{"formula": "barium ytterbium niobium oxide Ba3YbNb2O9", "sg": "P-3m1", "xc": "r2SCAN", "number of electrons in occupied 5p states per Ba atom": 5.9, "normalized first moment of the occupied Ba 5p projected density of states about EF [eV]": -14.02, "number of electrons in occupied 5d states per Yb atom": 1.1, "normalized first moment of the occupied Yb 5d projected density of states about EF [eV]": -5.56, "number of electrons in occupied 4f states per Yb atom": 13.4, "normalized first moment of the occupied Yb 4f projected density of states about EF [eV]": -0.90}
{"formula": "Zr-Ni-Ir-Al compound Zr3NiIr2Al3", "sg": "P-62m", "xc": "r2SCAN", "DOS(EF) [per eV per atom]": 0.42}
{"formula": "lanthanum zinc silicide La12ZnSi5", "sg": "Immm", "xc": "r2SCAN", "interband imaginary permittivity ε″ at 3 eV": 12, "interband imaginary permittivity ε″ at 5 eV": 6.2}
{"formula": "lanthanum scandium ruthenium silicide LaScRuSi2", "sg": "I-4m2", "xc": "r2SCAN", "reflectivity (450 nm) [%]": 48, "reflectivity (550 nm) [%]": 51, "reflectivity (633 nm) [%]": 53, "reflectivity (650 nm) [%]": 53}
{"formula": "Hf-W-Cr compound Hf2WCr3", "sg": "R-3m", "xc": "r2SCAN", "plasma frequency [eV]": 3.65, "Fermi velocity vF (rms) [×10⁵ m/s]": 4.35, "interconnect figure of merit ρλ [×10⁻¹⁶ Ω m²]": 17.5, "lowest plasma frequency ωp [eV]": 3.55, "maximum plasma frequency [eV]": 3.84, "ρλ along the most favorable axis [×10⁻¹⁶ Ω m²]": 17.1}
{"formula": "BaMnCuAs2", "sg": "I-4m2", "xc": "r2SCAN", "DOS(EF) [per eV per atom]": 0.25}
{"formula": "calcium copper zinc phosphide Ca2CuZn2P3", "sg": "P63/mmc", "xc": "r²SCAN + SOC", "magnitude of the valence-band spin splitting [meV]": 0.00, "linear-in-k valence-band spin-splitting parameter [eV Å]": 0.00, "spin-orbit-induced spin splitting in the conduction band [meV]": 0.00, "CB spin-splitting coefficient α [eV Å]": 0.00}
{"formula": "La3ZrP5", "sg": "P63/mcm", "xc": "r2SCAN", "Zr quadrupolar coupling constant CQ (absolute value) [MHz]": 17.0, "highest ν_NQR(Zr) [MHz]": 5.10}
{"formula": "B8 MgTe", "xc": "r²SCAN+rVV10 shifted to the HSE06 gap", "static refractive index n(0)": 2.81, "high-frequency dielectric constant": 7.92, "refractive index at 589 nm": 3.10, "birefringence in the long-wavelength limit": 0.023, "birefringence at 589 nm": 0.035, "threshold energy for direct absorption of 1 per micrometer [eV]": 2.96}
{"formula": "CaNbRu2", "sg": "P4/mmm", "xc": "r2SCAN", "Ca-site Vzz [×10²¹ V/m²]": -1.53, "Ca quadrupolar asymmetry parameter ηQ": 0.00, "Ca quadrupolar coupling constant CQ (absolute value) [MHz]": 1.50, "highest ν_NQR(Ca) [MHz]": 0.322, "Nb-site Vzz [×10²¹ V/m²]": 1.94, "Nb quadrupolar asymmetry parameter ηQ": 0.00}
{"formula": "Hf5Ge3P", "sg": "P63/mcm", "xc": "r2SCAN", "interband imaginary permittivity ε″ at 3 eV": 15, "interband imaginary permittivity ε″ at 5 eV": 13}
{"formula": "VRhIr4", "sg": "Cmmm", "xc": "r2SCAN", "DOS(EF) [per eV per atom]": 0.65}
{"formula": "Sc8GeP3Se4", "sg": "R-3m", "xc": "r2SCAN", "average volume per atom [Å^3/atom]": 20}
{"formula": "magnesium iron chromium oxide Mg30FeCrO32", "sg": "Pmmm", "xc": "r²SCAN+U", "mean Bader basin volume V_Bader of Mg [Å3]": 4.5, "mean Bader basin volume V_Bader of Fe [Å3]": 9.0, "mean Bader basin volume V_Bader of Cr [Å3]": 9.2, "mean Bader basin volume V_Bader of O [Å3]": 14.0}
{"formula": "Li-Mg-Ir-Al compound Li2Mg3Ir2Al", "sg": "P-4m2", "xc": "r2SCAN", "ρλ along the worst axis [×10⁻¹⁶ Ω m²]": 15.2}
{"formula": "Al2HgPo4", "sg": "I-4", "xc": "r²SCAN+rVV10", "average volume per atom [Å^3/atom]": 35}